{"compound": "rhombohedral Mn2SSe", "space_group": "#166", "system": "Sb substituting for Se (SbSe), 1 of 7 replaced", "method": "GGA-PBEsol", "remark": "doubtful", "total spin magnetic moment of the cell [Bohr magnetons]": 0.088, "largest atomic spin magnetic moment [Bohr magnetons]": 3.884}
{"compound": "MgTe", "system": "(110) film, about 12 Å thick", "method": "r²SCAN", "EA [eV]": 3.93}
{"compound": "trigonal In2GaAsSb2", "space_group": "#156", "system": "Se substituting for Sb (SeSb) (next to 1 Ga and 3 In), 1 of 8 replaced", "method": "r²SCAN", "a [Å]": 4.440, "unit-cell edge length c [Å]": 10.81, "average of the 4 shortest interatomic distances from the doping site [Å]": 2.727, "ΔV/V (per-atom volumes) [%]": -0.467}
{"compound": "BaSrTi2O6", "space_group": "Amm2", "system": "neutral O vacancy (site 2 of 4), 30-atom cell", "method": "optB88-vdW", "remark": "doubtful: the moment doesn't fit the electron count, so bands are partly filled on this k-mesh", "total spin magnetic moment of the cell [Bohr magnetons]": 1.681, "largest atomic spin magnetic moment [Bohr magnetons]": 0.351}
{"compound": "2H-aluminum nitride", "system": "(10-10) face, 8.1 Å thick film", "method": "GGA-PBEsol", "EA [eV]": 3.18, "measured": "AlN (P63mc): electron affinity = 1.9 eV"}
{"compound": "hexagonal TiMoTe4", "space_group": "#187", "system": "In substituting for Mo (InMo), 1 of 4 replaced", "method": "rev-vdW-DF2", "substitution energy [eV]": 2.51}
{"compound": "rhombohedral InAlSb2", "space_group": "#160", "system": "(11-20) face, 8.9 Å thick film", "method": "GGA-PBEsol", "EA [eV]": 3.85}
{"compound": "monoclinic RuCoSi2", "space_group": "#4", "system": "(100) face, 4.6 Å thick film", "method": "r²SCAN", "total magnetic moment per atom [μ_B/atom]": 0.27}
{"compound": "orthorhombic hafnium titanate", "space_group": "#51", "system": "(100) face, 7.8 Å thick film", "method": "MACE-MPA-0 (machine-learned potential)", "surface energy γ [J m⁻²]": 0.69}
{"compound": "cubic PtCu3", "space_group": "#221", "system": "(111) face, 4.3 Å thick film", "method": "MEAM (force field)", "surface energy γ [J m⁻²]": 1.37}
{"compound": "monoclinic SnGeSb2Te5", "space_group": "#8", "system": "(010) face, 6.2 Å thick film", "method": "GGA-PBE", "EA [eV]": 3.79}
{"compound": "rhombohedral ScInAl2O6", "space_group": "#146", "method": "GGA-PBE", "energy relative to the composition-weighted average of InAlO3 and ScAlO3 in their R3c forms [meV atom⁻¹]": 5.266}